## Fe3Co6Ni2Pd4 (No. 8), ordered Cm structure with 33% unlike-atom pairs
PBEsol results
DOS within ~0.4 eV of EF: 1.216 states/eV per atom
spin polarization ratio near the Fermi energy: -60.00 %
largest on-site spin moment: 2.593 μ_B
total energy minus that of the Cm configuration in which 67% of pairs are unlike: 8.700 meV/atom

## Ti3MoAl2 (No. 123)
PET-OMat-S (machine-learned potential) results
bulk modulus B: 122 GPa